hexagonal Ga₃IrTi₂ (P6₃/mmc) | DFT-r2SCAN | V/N: 15.4 Å^3/atom
hexagonal HgTi₂N (P6₃/mmc) | DFT-r2SCAN | formation enthalpy: -1.15 eV per atom
cubic W₁₃Ti₃ (Pm3̄m) | DFT-r2SCAN | formation enthalpy: -0.06 eV per atom
Mg2ReIr4B2As (P4/mbm) | DFT-r2SCAN | V/N: 13.2 Å^3/atom
ReAlGe (I4mm) | DFT-HSE06 | calculated band-gap energy: 0.59 eV
Hf4PtAg (P4/mmm) | r2SCAN+rVV10 | bulk modulus B0: 143 GPa
Mg4O(AsO4)2 (P21/c) | DFT-r2SCAN | STH binding energy: 0.81 eV | ε_STH − ε_VBM: 2.38 eV
monoclinic ZnCu₁₈Sr₁₇P₁₈ (C2) | DFT-HSE06 | V/N: 20.7 Å^3/atom